Simulation summary

| Crystal | Case | Theory | Remark | XPS chemical shift of Ti 2p3/2 from the substrate component [eV] | Ti 2p3/2 core-level shift from the substrate line (final-state part only) [eV] |
|---|---|---|---|---|---|
| bare rutile TiO2(110) | surface Ti atom (bonded to 5 O, and to O of the adsorbate; 1.2 Å below the adsorbate-free surface's top heavy atom; one of 2 alike) beside reacted acetylacetone (enol) (split into C5H7O2 (on Ti) and H (on O)), coverage 0.87 per nm² | r2SCAN ΔSCF on r2SCAN+rVV10 geometries | other products may be lower; less sure, as electrons probably drifted into a level that the hole pulls down; less sure for a transition metal in a compound | 0.19 | -0.06 |